Calculated properties

antiperovskite SnSr3O in Pm-3m | r2SCAN+rVV10 | volume-normalised absorption cross-section of a small spherical particle in water over 400–700 nm: 12 μm²/μm³ | volume-normalised absorption cross-section of a small spherical particle in water over 700–1350 nm: 4.5 μm²/μm³
Sc6BiS4 in Cmcm | hybrid DFT (HSE06) | computed bandgap: 0.0 eV